orthorhombic BaMnF4 (space group Cmc21, orthorhombic), (010) surface plane, 22.6 Å thick by HSEsol (remark: not the ground state; doubtful: it includes the strain energy of another functional's geometry) → surface energy per unit area 0.33 J m⁻²
orthorhombic MgCd3Se2Te2 (space group Cmm2, orthorhombic), point defect Sb_Cd (site 1 of 2), site fraction 1/12 by MVS → net spin magnetic moment per cell 1.016 μB, maximum local spin moment 0.284 μB
Co2AlSi (space group P4/mmm) by PBEsol → computed electronic band gap 0.00 eV
orthorhombic Ca3FeN3 (space group Cmcm, orthorhombic), (001) surface plane, 12.4 Å thick by r2SCAN → maximum local spin moment 2.322 μB
orthorhombic Ag2SnSe3 (space group Cmc21, orthorhombic), (010) surface plane, 7.3 Å thick by HLE16 → computed minimum direct energy gap 1.250 eV
monoclinic Ti2IrO5 (space group C2/m, monoclinic), neutral point defect V_Ti (site 2 of 2), 48-atom host supercell by HSE06 → mean density of states in a window of roughly ±0.4 eV centred on E_F 0.029 states/eV per atom, spin polarization near E_F 44.78 %, net spin magnetic moment per cell 2 μB, maximum local spin moment 0.660 μB
tetragonal Ni3ZnAl2 (space group P4/mmm, tetragonal), (110) surface plane, 4.1 Å thick by PBEsol → mean density of states in a window of roughly ±0.2 eV centred on E_F 0.659 states/eV per atom
rhombohedral Hf6O (space group R-3, rhombohedral) by HSE06 → mean density of states in a window of roughly ±0.4 eV centred on E_F 0.344 states/eV per atom
triclinic Cr3Se4 (space group P-1, triclinic), Cr-site vanadium (site 1 of 2), site fraction 1/12 by PET-OMat-S (machine-learned potential) (remark: doubtful) → substitution energy E_sub -0.46 eV
rhombohedral YWN3 (space group R3c, rhombohedral), neutral point defect W_Y, 40-atom simulation cell, with respect to the elemental phases by HSE06 (remark: doubtful: it includes the strain energy of another functional's geometry) → E_form 6.71 eV
Ti2FePtSb2 (space group I-42d), (110) surface, 8.5 Å film by HSE06 → VBM depth below vacuum 4.66 eV
monoclinic Ir2Ga9 (space group Pc, monoclinic) by r2SCAN → mean density of states in a window of roughly ±0.4 eV centred on E_F 0.205 states/eV per atom